First-principles data

Compound & Symmetry & System & Theory & Remark & Highest zone-center phonon frequency [cm-1] \\
\hline
SnSe2 & No. 122 & -4.5% axial strain along [110] at fixed cross-section & r2SCAN & without LO-TO splitting & 247 \\
Th3Te3H3IBr2 & No. 8 & in the Th3Se3H3IBr2 lattice & SevenNet-0+D3(BJ) (machine-learned potential) & without LO-TO splitting & 1055 \\